We ran PBEsol on Mo3O [P-31c] (at 4.5 GPa) and found that its a-axis length is 4.939 Å, its cell length c is 9.746 Å, its density is 9.801 g/cc, its mean NN distance is 2.144 Å, its shortest O–neighbor distance in the first coordination shell is 2.139 Å and its maximum first-shell bond length around oxygen is 2.175 Å.
We ran PBE+U on CrCs2F6Rb [Fm-3m] and found that its a-axis length is 9.355 Å.
We ran PBEsol on a two-dimensional (2D) nanosheet of ClPW and found that its a-axis length is 3.113 Å, its mean NN distance is 2.453 Å, its distance between the outermost atomic planes is 3.351 Å, its shortest Cl–neighbor distance in the first coordination shell is 2.470 Å and its maximum first-shell bond length around chlorine is 2.470 Å.
We ran r2SCAN on trizinc diphosphide [Ia-3] (under an applied pressure of 20 GPa) and found that its a-axis length is 10.70 Å, its density is 5.594 g/cc, its mean NN distance is 2.239 Å, its shortest Zn–neighbor distance in the first coordination shell is 2.231 Å, its maximum first-shell bond length around zinc is 2.456 Å and its relative volume variation is -15.94 %. When Zn3P2 (tetragonal, P42/nmc) at ambient pressure is measured, the density is 4.55 g/cm³ (286 K).
We ran PBE on HfGeSiS6 [P2] and found that its a-axis length is 6.534 Å, its lattice parameter b is 7.481 Å, its cell length c is 6.775 Å, its density is 2.665 g/cc, its mean NN distance is 2.198 Å and its β (conventional cell) is 117.5 °.
When Ga2Se2Te [R-3m] is calculated with PBE+D3(BJ), the a-axis length is 3.781 Å, the cell length c is 28.01 Å, the density is 6.104 g/cc and the mean NN distance is 2.600 Å.
We ran PBEsol on CuPt-ordered InAlP2 [R3m] (at 1 GPa) and found that its a-axis length is 3.992 Å, its cell length c is 19.58 Å, its density is 3.756 g/cc, its mean NN distance is 2.398 Å, its shortest In–neighbor distance in the first coordination shell is 2.490 Å and its maximum first-shell bond length around indium is 2.535 Å.
We ran PBEsol on HfN3TiZr [P3m1] ((0001) biaxial strain, ε = +1.5%) and found that its a-axis length is 3.184 Å, its cell length c is 7.543 Å, its density is 9.017 g/cc, its mean NN distance is 2.205 Å, its shortest Ti–neighbor distance in the first coordination shell is 2.158 Å and its maximum first-shell bond length around titanium is 2.205 Å.
We ran r2SCAN on ordered Ta0.4Nb0.6N [C2/m] (under an applied pressure of 12 GPa) and found that its a-axis length is 10.31 Å, its lattice parameter b is 3.034 Å, its cell length c is 7.573 Å, its density is 11.35 g/cc, its mean NN distance is 2.135 Å and its shortest N–neighbor distance in the first coordination shell is 2.061 Å.
When HgPt3 [Pm-3m] ((111) biaxial strain, ε = +1.6%) is calculated with r2SCAN, the a-axis length is 4.053 Å, the density is 19.62 g/cc, the mean NN distance is 2.829 Å, the shortest Pt–neighbor distance in the first coordination shell is 2.829 Å, the maximum first-shell bond length around platinum is 2.902 Å and the ε_⊥ (normal to the (111) plane) is -2.244 %.
When FeGaGe [Fddd] is calculated with PBE, the a-axis length is 5.032 Å, the lattice parameter b is 8.676 Å and the cell length c is 15.97 Å.
When Ge4Ni7PdSi4 [Pm] (+0.8% [001] uniaxial strain) is calculated with r2SCAN, the a-axis length is 5.313 Å, the lattice parameter b is 6.737 Å, the cell length c is 5.818 Å, the density is 7.337 g/cc, the mean NN distance is 2.306 Å and the shortest Si–neighbor distance in the first coordination shell is 2.247 Å.